Computed values

DFT-LDA run on CaGeO3 (space group R-3), neutral Ca vacancy, 40-atom cell finished: net spin moment of the cell = 2 μB, largest spin moment on one atom = 0.259 μB